Computed values

* hexagonal CdSiN2 (space group P-6m2): PBE+D2 DOS within ~0.2 eV of EF 0.478 states/eV per atom, Fermi-surface average of vF 3.716 10⁵ m/s